Q: What does DFT-PBE give for a freestanding sheet of stannous oxide (SnO)?
A: The electron affinity is 2.3 eV.

Q: What does DFT-PBE give for infinite-layer CaCoO₂ (P4/mmm, no. 123) (under uniaxial strain of -0.8% in the [100] direction)?
A: The atomic volume is 12 Å³ per atom.